[DFT-r2SCAN] a-In–Ga–Zn–O with cation ratio In:Ga:Zn = 3:2:1, O atom (neighbours Ga at 1.88 Å (which has 4 O), Zn at 1.95 Å (4 O), In at 2.24 Å (5 O); 3.81 Å from the defect) at an O vacancy holding one H (charge -1; as H on metal; the missing O was bonded to 4 In; nearest metals In at 1.9 Å, In at 2.1 Å, In at 2.4 Å, In at 2.9 Å and Ga at 3.5 Å) (remark: such values missed their lab check; a learned potential made the glass; it may ionize in a larger cell; metals trap two of the electrons, and in HSE06 such forms are almost never as stable as charge +1): ¹⁷O quadrupolar coupling constant C_Q = 5.65 MHz, quadrupole asymmetry parameter η = 0.70
[HSE06 on r2SCAN+rVV10 geometries] layered hexagonal (held flat) AlN with As on 8.33% of the anion sites, stress-free, Al48N44As4 cell (remark: not checked against measurements): valence band edge relative to the wurtzite VBM, with levels aligned at the anions = 0.16 eV, conduction band minimum relative to that of the wurtzite phase, anion-aligned = -1.31 eV